{"compound": "bare (110)-oriented molybdenum surface", "system": "Ni atom (bonded to 3 C, and to 4 Mo of the surface) of intact adsorbed NiCp2, surface coverage 0.89 nm⁻²", "method": "r²SCAN on r²SCAN+rVV10 geometries", "remark": "partly dissociated, with a bond stretched by over 18%; at best metastable, as a reacted form is lower", "Q_Bader of Ni (ground state) [e]": -0.02, "Bader charge of Ni with the core hole (hole charge included) [e]": 0.16, "screening electrons gained by the adsorbate with the core hole (Bader count, which overstates charge transfer)": 0.83}
{"compound": "Ni atom inserted into amorphous La₂Hf₂O₇", "system": "q = +1, mean over supercells", "method": "r2SCAN", "remark": "a learned potential made the glass", "Bader charge of nickel (Ni) at the beginning of the diffusion hop [e]": 0.68, "total spin moment at the initial state (IS) of the hop [μB]": 1, "nearest-neighbour distance of Ni in the initial state of migration [Å]": 1.91, "strain energy of the glass in the initial state of migration [eV]": 1.04}